1L-PtSe2/RuO2(110) was studied in r2SCAN+rVV10 with HSE06 band edges (remark: this method failed a lab check: a barrier's change between two contacts, against spectra), where its electron barrier equals 1.17 eV and its hole barrier equals 0.575 eV.